Simulation summary

Within r2SCAN+rVV10, the band of the Hf-Cl stretch of Cl bonded to Hf (the higher in wavenumber of 2 such; one mode per cell) at the reacting site after the step S-H* + HfCl4 → S-HfCl3* + HCl on Ge(100)-(2×1):H,SH (one of each per dimer, SH at the same end of every dimer in a row) (A$_{cell}$ = 1.3 nm²) (remark: not checked against measurements; the product may have lower forms) is found to have an IR intensity per cell with the field normal to the surface of 44 km/mol.
Within r2SCAN meta-GGA, arsenic-doped ZnTe (F-43m) with a dopant concentration of 5.6×10²⁰ atoms/cm³ (3.12% of the tellurium replaced) (periodic doping with neutral atoms, cell held at the pristine r2SCAN+rVV10 size and shape) (remark: the same calculation in HSE06 missed its lab check) is found to have a Δm*$_{opt}$/m*$_{opt}$ due to SOC (undoped host, rigid bands, same p) of 13 %.
An ordered monolayer of the phosphonic acid C12H11O3P (R-PO(OH)2 → RPO3H* + ½ H2, R = biphenyl-4-yl) on Ir(111) (clean surface) (coverage 4.49 molecules nm⁻², 2 per surface cell) was studied in rev-vdW-DF2 (remark: not checked against measurements; a thicker slab probably binds a little more strongly), where its reaction energy per molecule relative to the uncoated surface and gas-phase molecules (negative = favorable) equals -1.86 eV and its monolayer formation energy per unit area from the uncoated surface and the gas (negative if favourable) equals -8.3 eV/nm².
An In atom (neighbours O at 2.18, 2.20, 2.22, 2.26 and 2.32 Å; H at 1.78 Å; nearest metal In at 3.08 Å; 1.78 Å from the defect) at interstitial H (charge -1; as H on metal; nearest metals In at 1.8 Å, In at 2.3 Å, In at 2.5 Å, In at 3.1 Å and In at 3.1 Å) in amorphous In-Zn oxide (In:Zn = 5:1) was studied in r2SCAN meta-GGA (remark: not checked against measurements; a learned potential made the glass; usually not the lowest form at this charge; includes a lasting rearrangement of the glass; without the cell's charged background, about 0.2 eV higher per unit of positive charge; with the core hole its sign may differ), where its In 1s binding energy shift in the initial-state approximation, relative to the In mean in the pristine film equals 0.33 eV and its defect-induced initial-state shift in the In 1s binding energy of the same atom equals -0.17 eV.